## substrate-free ZrO₂ film 6 cation layers thick, cut parallel to the (101) plane of the tetragonal P42/nmc crystal, indexed on a 3.6 × 3.6 × 5.2 Å cell, bare, doped with 1 La for Zr and 1 interstitial H per 45 Å² cell, dopants in the second cation layer
r2SCAN on r2SCAN+rVV10 geometries results
remark: the same calculation in r2SCAN+rVV10 missed its lab check
ΔE_seg referenced to the film's central layers (negative if exothermic): -0.321 eV per La

## In_Ti in TiSi₂(111) (C54 phase, Si-terminated, site depth 4.7 Å), indices refer to a cell with a < b < c
rev-vdW-DF2 results
remark: the clean surface is partly reconstructed
z(In) − z(top atoms of clean surface): -4.77 Å
deviation of the indium atom from the regular lattice position: 0.09 Å
minimum In–Si interatomic distance: 2.67 Å
minimum In–Ti interatomic distance: 3.11 Å
AIM atomic charge q_In: 0.28 e
maximal displacement magnitude among host atoms: 0.28 Å

## (0001) surface of ruthenium with all fcc hollow sites occupied by hydrogen atoms, aniline adsorbed, surface cell area 1.01 nm²
transition-state theory on optB88-vdW//r2SCAN+rVV10 results
remark: not checked against measurements
Arrhenius desorption activation energy of the intact molecule at 250 °C: 0.71 eV
base-10 logarithm of the rate constant for desorption of the intact molecule in s⁻¹ at 150 °C: 8.2
base-10 logarithm of the rate constant for desorption of the intact molecule in s⁻¹ at 250 °C: 9.8
base-10 logarithm of the rate constant for desorption of the intact molecule in s⁻¹ at 350 °C: 10.9
base-10 logarithm of the rate constant for desorption of the intact molecule in s⁻¹ at 450 °C: 11.7

## the gas-phase dissociative ionization e⁻ + OiPr → MeCHO + CH3⁺ + 2 e⁻, parent molecule: isopropoxyl radical
r2SCAN-D4//ωB97X-D3(BJ) results
remark: not checked against measurements
thermodynamic threshold energy at 0 K: 10.42 eV

## aqueous conversion of [Cu(NO3)(H2O)3] (tetrahedral, singlet, ligand bound by 1 O) to [Cu(NO3)(H2O)2] (T-shaped, singlet, ligand bound by 1 O), balanced by liquid water; ligand, in any protonation state: nitrate
r2SCAN-D4/SMD//B3LYP-D4 with no outer waters results
remark: not checked against measurements
ΔG⦵ at 25 °C: -3.6 kJ/mol

## P42/nmc tetragonal HfO₂ containing 6.25% aluminum and 6.25% tantalum on the metal sites, zero external stress, random alloy modelled by one Hf₂₈Al₂Ta₂O₆₄ SQS
r2SCAN+rVV10 results
remark: this method missed its lab check; the tetragonal cell is distorted, and is tetragonal only on average
total energy relative to the ferroelectric orthorhombic phase (Pca21): 27.0 meV per formula unit

## gas-phase abstraction Co(tmeda)Cl2 + SiH3 → Co(tmeda)Cl + SiH3Cl, tmeda: tetramethylethylenediamine
r2SCAN-D4//ωB97X-D3(BJ) results
remark: the same calculation in ωB97M-V missed its lab check on activation energies; the saddle lies below the separated products
ΔH‡ (298 K, triplet path, vs. separated reactants): -86.5 kJ/mol

## MoF₆ on the bare (110) surface of rutile TiO₂, intact molecule, surface coverage 0.87 nm^-2
r2SCAN+rVV10 results
remark: the gap nearly closes, so it's sensitive to the cell and method; at best metastable, as a reacted form is lower in r2SCAN+rVV10
shortest adsorbate–surface F–Ti distance: 2.36 Å
largest Δr(Mo–F) upon adsorption: 0.042 Å